First-principles data

gaseous Sc(MeCp), name: (methylcyclopentadienyl)scandium; binary-encounter-Bethe (BEB) theory on Hartree-Fock orbitals with an ωB97M-V threshold (remark: not checked against measurements; Hartree-Fock's electronic state may differ from DFT's); k_ion (Maxwellian electrons, k_BT = 2 eV) 4.1e-15 m³/s; k_ion (Maxwellian electrons, k_BT = 3 eV) 1.5e-14 m³/s; k_ion (Maxwellian electrons, k_BT = 5 eV) 5.1e-14 m³/s; k_ion (Maxwellian electrons, k_BT = 10 eV) 1.7e-13 m³/s